Computed values

tetragonal rutile SnO2 by DFT (LDA) => bulk modulus 213 GPa; vs experimental value: bulk modulus = 205 GPa